Computed values

formula & space group & theory & remark & formation energy [eV per atom] \\
\hline
tetragonal Nb2MoGa2 & P4/mbm & optB88-vdW & doubtful: it includes the strain energy of another functional's geometry & -0.21 \\
monoclinic MgAg5Ga6 & C2/m & PET-OMAD-S (machine-learned potential) & - & -0.06 \\
SrCaRh2Ge2 & P4mm & GGA-PBEsol & - & -0.75 \\
orthorhombic Cs2AgPbBr3Cl3 & Fmm2 & GGA-PBEsol & - & -1.30 \\
ZrSeTe & P63mc & PET-MAD-S 1.6 (machine-learned potential) & doubtful: it includes the strain energy of another functional's geometry & -1.33 \\
hexagonal Zr4AsN2S & P-6m2 & GGA-PBEsol & - & -1.67 \\
tetragonal TiIr4Al5 & P4/mmm & MACE-MPA-0 (machine-learned potential) & - & -0.84 \\
Co4Al3SiGe4 & I-42m & LAK & doubtful: it includes the strain energy of another functional's geometry & 0.02 \\